Simulation summary

PET-MAD-S 1.6 (machine-learned potential) run on LiCd5Ag6Sn4 [Fmm2] (remark: doubtful: it relaxed to a cell whose proportions differ from the given one's by over 8%) finished: heat of formation = 0.01 eV/atom
LDA run on Sn2Si3C2Ge3 [Cm, monoclinic] (remark: doubtful: it includes the strain energy of another functional's geometry) finished: heat of formation = 0.39 eV/atom